Q: What does SevenNet-l3i5 (machine-learned potential) give for SnGe3STe2Se (space group P1) (remark: doubtful: the cell and its end members may not have kept one structure)?
A: The energy of mixing from SnGe3STe3 and SnGe3SSe3 in the Pm structure is -3.503 meV/atom.

Task: estimate the HSE result for SnGe3STeSe2 (space group Pm) (remark: doubtful: it includes the strain energy of another functional's geometry).
Answer: energy of mixing from SnGe3STe3 and SnGe3SSe3 in the Pm structure -2.543 meV/atom